When orthorhombic B₈CaTh (space group Cmmm) is calculated with r²SCAN, the wavelength (dip in reflectance) is 440 nm and the reflectance (dip in reflectance) is 28 %.
We ran r²SCAN on hexagonal AuC₂Mn₄Si (space group P6̄m2) and found that its electrons per atom (filled shells, Mn 3d) is 5.6, its band centre from the Fermi level (filled shells, Mn 3d) is -3.02 eV, its electrons per atom (filled shells, Au 5d) is 9.7, its band centre from the Fermi level (filled shells, Au 5d) is -4.86 eV, its electrons per atom (filled shells, Si 3p) is 2.9 and its band centre from the Fermi level (filled shells, Si 3p) is -4.62 eV.
We ran r²SCAN on rhombohedral La₂Sc₃ (space group R3̄m) and found that its interband ε2 (0.5 eV) is 86, its interband ε2 (0.75 eV) is 68, its interband ε2 (1 eV) is 52, its interband ε2 (1.25 eV) is 42, its interband ε2 (1.5 eV) is 36 and its interband ε2 (2 eV) is 21.
When InGaCr2O6 (space group R3) is calculated with r2SCAN+U shifted to the HSE06 gap, the refractive index at long wavelengths is 2.09, the electronic permittivity is 4.37, the refractive index at 589 nm is 2.14, the birefringence at long wavelengths is 0.017, the birefringence at 589 nm is 0.015 and the Abbe number is 30.
We ran r²SCAN on Na2Hg(HF2)F4 (space group Pnnm) and found that its sizes of spin moments (with spin-orbit coupling, Hg) is 0.33 μB and its net spin moment (with spin-orbit coupling) is 0.97 μB per formula unit.
When hexagonal IrMgSc (space group P6̄2m) is calculated with r²SCAN, the states at the Fermi level per eV per atom of its element (Sc 3d) is 0.54 and the states at the Fermi level per eV per atom of its element (Ir 5d) is 0.25.
We ran r²SCAN on tetragonal PV₃ (space group P4₂/n) and found that its volume is 13 Å³/atom.
When orthorhombic CmBO₃ (space group Pnma) is calculated with r²SCAN, the mean Bader charge (Cm) is 2.23 e, the mean Bader charge (B) is 2.40 e and the mean Bader charge (O) is -1.54 e.
When orthorhombic FeNb₃Ta₂ (space group Cmmm) is calculated with r²SCAN, the resistivity times mean free path along worst axis is 13.9 ×10⁻¹⁶ Ω m².
We ran r²SCAN on ScRh5In4 (space group P4/mmm) and found that its electrons per atom (filled shells, In 5p) is 2.0 and its band centre from the Fermi level (filled shells, In 5p) is -4.18 eV.
We ran r²SCAN on Mn13Ge2 (space group P-1) and found that its electrons per atom (filled shells, Mn 3d) is 5.6, its band centre from the Fermi level (filled shells, Mn 3d) is -3.51 eV, its electrons per atom (filled shells, Ge 4s) is 1.6, its band centre from the Fermi level (filled shells, Ge 4s) is -9.29 eV, its electrons per atom (filled shells, Ge 4p) is 3.6 and its band centre from the Fermi level (filled shells, Ge 4p) is -3.84 eV.
We ran r2SCAN+rVV10 shifted to the HSE06 gap on rhombohedral CaCl₆K₄ (space group R3̄c) and found that its refractive index at long wavelengths is 1.59, its electronic permittivity is 2.54, its refractive index at 589 nm is 1.61, its birefringence at long wavelengths is 0.005, its birefringence at 589 nm is 0.006 and its Abbe number is 49.
We ran r²SCAN on cubic Sb₃Sc₄ (space group I4̄3d) and found that its mean Bader charge (Sc) is 1.40 e and its mean Bader charge (Sb) is -1.87 e.
We ran r²SCAN on orthorhombic C₃Ta₂Ti (space group Immm) and found that its interband ε2 (0.5 eV) is 35, its interband ε2 (0.75 eV) is 15, its interband ε2 (1 eV) is 9.7, its interband ε2 (1.25 eV) is 8.1, its interband ε2 (1.5 eV) is 8.0 and its interband ε2 (2 eV) is 7.6.
We ran r²SCAN on tetragonal F₆MgNaTl (space group P4₂nm) and found that its nearest neighbours (Mg–F) is 1.99 Å, its nearest neighbours (Tl–F) is 2.17 Å and its nearest neighbours (Na–F) is 2.22 Å.
We ran r2SCAN+U on trigonal Ba₃Ge₂NiO₈ (space group P3̄m1) and found that its electron density of states mass is 9.5 m_e, its effective density of conduction states at 300 K is 7.3e+20 per cm³, its distance to the next conduction band of its spin is 0.07 eV, its hole mass is 5.2 m_e, its hole density of states mass is 10 m_e and its effective density of valence states at 300 K is 8.2e+20 per cm³.